DFT results

ferroelectric orthorhombic hafnium dioxide, W_Hf defect, charge -1, spin 3/2, about C1 symmetry, nucleus: Hf with 7 O at 2.05 to 2.22 Å, 3.4 Å from the atom with the most spin
functional: HSE06
remark: hardly checked against measurements for such a metal; the electron may be partly the host's own; the isotropic part lacks core polarization
¹⁷⁷Hf principal hyperfine coupling constant (smallest in magnitude): 8.47 MHz
principal component of A(¹⁷⁷Hf) with the second-largest magnitude: 8.97 MHz
hafnium-177 hyperfine interaction tensor eigenvalue farthest from zero: 9.27 MHz